r²SCAN on HSE06 geometries gives the (Mg_Si–Si_N) defect complex in β-trisilicon tetranitride (charge -2, spin 1/2, on the N site with 3 Si at a mean 1.74 Å, about Cs symmetry, nucleus: Si with 4 N at 1.69 to 1.74 Å, 4.14 Å from the atom with the most spin, mean of 2 alike) (remark: the isotropic part lacks core polarization) an isotropic hyperfine constant a(²⁹Si) of -25.6 MHz and an anisotropic part b of the silicon-29 hyperfine interaction (where A∥ = a + 2b) of -1.94 MHz.
DD-PBE0 on HSE06 geometries gives Sn on Si's site next to interstitial Cu in diamond cubic Si in Fd-3m (charge 0, spin 1/2, about C2v symmetry, nucleus: Si with 4 Si at 2.35 to 2.36 Å, 4.8 Å from the atom with the most spin, mean of 2 alike) (remark: probably depends on the cell's size; the isotropic part lacks core polarization) an isotropic hyperfine constant a(²⁹Si) of -72.7 MHz and an anisotropic part b of the silicon-29 hyperfine interaction (where A∥ = a + 2b) of -2.48 MHz.